Computed values

We ran SevenNet-l3i5+D3(BJ) (machine-learned potential) on ordered Mg0.75Cd0.25O (P3m1) and found that its lowest optical phonon at the zone centre (negative if imaginary) is 57.97 cm⁻¹.